Calculated properties

According to r²SCAN+D3(BJ), Ti$_3$Se$_2$Te$_4$ in #164 has a lowest optical phonon frequency at Γ (imaginary shown as negative) of 22.67 cm^-1.
According to r2SCAN, intermetallic RhPt$_2$Zn in #65 has a formation energy per atom of -0.34 eV per atom.
According to HISS, MgRuGa in I4mm has a computed energy band gap of 0.00 eV.
At the optPBE-vdW level, TaAsO5 in P4/nmm (-3.6% uniaxial strain along [110]) shows a computed energy band gap of 3.51 eV.
At the r2SCAN level, intermetallic Ta$_2$V$_3$Mo in #166 shows a formation energy per atom of -0.18 eV per atom.
At the QSGW level, the rubidium magnesium silver telluride RbMgAgTe$_2$ in #119 (+1% uniaxial strain parallel to [001]) shows a computed E$_g$ (direct) of 3.123 eV.
At the PET-OMAD-S (machine-learned potential) level, Cu2ZnSiSe2Te2 in Fmm2 shows a lowest optical phonon frequency at Γ (imaginary shown as negative) of 54.55 cm^-1, a directionally averaged lattice thermal conductivity κ$_L$ at room temperature of 5.114 W/m-K and a mean κ$_{lat}$ of the monoisotopic crystal at room temperature of 5.209 W/m-K.
According to PBEsol, ordered Mg$_{0.5}$Hg$_{0.5}$GeAs$_2$ in #82 has a volume per atom of 24.8 Å³/atom.
At the r2SCAN level, intermetallic LaZn$_4$In in #65 shows an e-ph coupling constant of 0.321 and an average distance an electron travels between collisions at room temperature of 11.33 nm.
At the HSE06 level, intermetallic MgTiZnGa in #47 (remark: without LO-TO splitting) shows a highest optical phonon frequency at Γ of 323 cm^-1.
At the PBEsol level, intermetallic NbAuPd in #67 (remark: doubtful: it relaxed to a cell whose proportions differ from the given one's by over 8%) shows a K$_0$ of 195 GPa.
According to r2SCAN, intermetallic Ru$_4$NiPdAl$_4$ in #38 (remark: doubtful: the cell and its end members may not have kept one structure) has a mixing enthalpy with respect to I4mm Ru$_2$NiAl$_2$ and I4mm Ru$_2$PdAl$_2$ of 20.98 meV/atom.